* SiH2Cl2 adsorbed on Si-terminated Mo3Si(110) precovered with 17.0 O per nm², 1.35 nm² cell: rev-vdW-DF2 (remark: this method missed its lab check on clean surfaces; the surface itself rearranges; the layer rearranges into a lower form than its reference; it may split as it lands; an adsorbed state may be short-lived; the search may have missed a lower arrangement of the layer; may include a further rebuilding of the surface; it binds differently on the clean surface) change in adsorption energy relative to the clean surface (positive = weaker binding) 1.14 eV
* amorphous Ga-Zn oxide (Ga:Zn = 1:2), Zn atom (bonded to 4 O at 1.92 to 2.03 Å), defect-free, quenched sample 6: r²SCAN (remark: such values missed their lab check; a learned potential made the glass) ⁶⁷Zn C_Q 17.2 MHz, EFG tensor asymmetry 0.64
* hydroxylated α-cristobalite SiO₂(101) (single silanols, 4.9 OH/nm²), C atom (in C10H10ClHf; bonded to H, 2 C and Hf; one of 10 alike) of the adsorbed product of the step O-H* + HfCp2Cl2 → O-Hf(C5H5)2Cl* + HCl, adsorbate coverage of 0.61 per nm²: r2SCAN ΔSCF on r2SCAN+rVV10 geometries (remark: not checked against measurements; the product may have lower forms) core-level C 1s binding-energy shift (relative to C bonded to H, 2 C and Hf in gaseous HfCp2Cl2) 0.03 eV
* breakdown of SiH₃SiH₂SiH₂ already adsorbed on Si/Ti-terminated Ti₅Si₃(0001) into SiH₃SiH₂* and SiH₂*: r2SCAN+rVV10//rev-vdW-DF2 (remark: not checked against measurements; run without spin, with rev-vdW-DF2's change with spin added; the program warned about an electronic state; an adsorbate has partly split) ΔE_rxn (species adsorbed separately) -0.81 eV
* HfF4(100), reaction Hf(OH)4* → Hf vacancy + Hf(OH)4(g) at a top Hf atom (originally bonded to 6 F), 1.52 nm² cell: rev-vdW-DF2//r2SCAN+rVV10 (remark: not checked against measurements) desorption energy (E_des) of the etch product 3.75 eV
* non-crystalline In-Zn oxide of metal composition In:Zn = 1:5, Zn atom (with a share of the trapped electrons; neighbours O at 1.93, 2.00 and 2.05 Å; nearest metal Zn at 2.59 Å; 1.72 Å from the defect) at an O vacancy (charge 0; the missing O was bonded to 1 In and 3 Zn; nearest metals Zn at 1.7 Å, Zn at 1.7 Å, Zn at 1.7 Å, In at 2.5 Å and In at 3.4 Å): r²SCAN (remark: not checked against measurements; a learned potential made the glass; with the core hole its sign may differ) initial-state chemical shift of the Zn 1s binding energy from its mean in the defect-free film 0.69 eV, initial-state Zn 1s core-level binding energy shift relative to the same atom in the defect-free structure 0.93 eV
* I loss from adsorbed AlI₃ to give AlI₂* and I* on the Al/Ir termination of IrAl(110) after preadsorption of 9.8 F atoms nm⁻², in-plane cell area 1.02 nm²: harmonic transition-state theory on r2SCAN+rVV10//rev-vdW-DF2 (remark: the same calculation in rev-vdW-DF2 missed its lab check on clean surfaces' barriers; the surface itself rearranges; the layer rearranges into a higher form than its reference, and a lower one may exist; an adsorbate has partly split; it may split as it lands; a ligand has nearly left the adsorbed molecule; the layer has a lower arrangement that the search missed; the barrier may be too high, as the path starts above the reactants' lowest state; the saddle has no imaginary mode on a rigid slab; the search may have missed a lower arrangement of the layer; may include a further rebuilding of the surface; may be too fast, as any rise to the separated fragments isn't counted) decadic logarithm of the forward rate coefficient in s⁻¹ at 200 °C 8.2, decadic logarithm of the forward rate coefficient in s⁻¹ at 300 °C 8.8, decadic logarithm of the forward rate coefficient in s⁻¹ at 400 °C 9.3
* zirconium solute at the Σ7 CSL symmetric tilt boundary (321)[-111] in fcc rhodium, Γ = 1/0.81 atoms/nm²: r²SCAN (remark: only its sign was checked against measurements; the host has moments that may be an artifact) solute-induced change in the work of separation per solute atom in the Rice-Wang model, lowest-energy site on either fracture surface (negative = embrittling) -0.10 eV, change in work of separation per unit area (solute at its most stable site on either fracture surface) -0.02 J m⁻²
* bare rutile SnO2(110), ordered monolayer of the carboxylic acid C9H18O2 (R-COOH → RCOO* + H*, R = octyl, H* on a surface anion), 3.11 molecules per nm², 2 per cell: BEEF-vdW on rev-vdW-DF2 geometries (remark: not checked against measurements; sensitive to the slab's thickness) SAM formation energy per molecule vs the unfunctionalized surface and gas-phase precursor (negative if exothermic) -2.57 eV
* baddeleyite-type hafnium dioxide, tin replacing hafnium neighboring carbon replacing oxygen, charge +1, spin 1/2, on the O site with 3 Hf at a mean 2.08 Å, about C1 symmetry, nucleus: Hf with 6 O at 2.04 to 2.17 Å and 1 C at 2.33 Å, 2.33 Å from the atom with the most spin: r2SCAN on HSE06 geometries (remark: this charge is never the stable one) site spin magnetisation (Voronoi-cell integration) 0.081 electrons
* 8-cation-layer (0001) free-standing slab of La₂O₃ in the hexagonal P-3m1 phase, indices based on a 3.9 × 3.9 × 6.1 Å unit cell, bare surfaces: r2SCAN+rVV10 (remark: not checked against measurements; the k-mesh can miss a band edge) electron affinity from the bulk CBM, averaged over both surfaces 1.41 eV
* metallic silver [Fm-3m, cubic], substitutional Pt solute on the Ag site at a coherent (111) twin boundary: RPBE on rescaled r2SCAN geometries (VASP) (remark: not checked against measurements) E_seg at the site nearest the fault plane, negative for binding 0.014 eV, segregation energy at the lowest-energy site near the fault (negative = bound) 0.008 eV